{"compound": "the gas-phase dissociative ionization e⁻ + MnCp(CO)(NCMe) → MnCp(CO)⁺ + MeCN + 2 e⁻", "system": "NCMe: acetonitrile", "method": "ωB97M-V//ωB97X-D3(BJ)", "remark": "not checked against measurements; a ground state's spin is unsure", "thermodynamic threshold (T = 0 K) [eV]": 6.65}
{"compound": "clean (10-10) surface of GaN", "system": "F atom (in F3S; bonded to S; F-S 1.56 Å; one of 2 alike) of reacted SF6 (split into F3S (on N), F (on N) and 2 × F (on Ga)), coverage 1.01 per nm²", "method": "r2SCAN on r2SCAN+rVV10 geometries", "remark": "other products may be lower", "ground-state Bader charge of F [e]": -0.67, "spread of the F 1s initial-state shifts across like atoms (highest minus lowest) [eV]": 0.06}